Within ωB97M-V//ωB97X-D3(BJ), gaseous MnCp(CO)2(OH2)⁺ (doublet, cation of: aquadicarbonyl(cyclopentadienyl)manganese) is found to have a relative electronic energy of the sextet state with respect to the doublet of 0.29 eV and an electronic spin-state splitting E_quartet − E_doublet of 0.48 eV.